compound, space group, system, method, CQ(²⁵Mg) [MHz], Voronoi atomic spin population ρ [electrons]
cubic magnesia (MgO), "Fm-3m, No. 225", "V(Mg)-Li(Mg) associate, charge -1, spin 1, about C2v symmetry, nucleus: Mg with 6 O at 2.02 to 2.20 Å, 2.2 Å from the atom with the most spin, mean of 2 alike", PBEsol on HSE06 geometries, 2.72, 0.008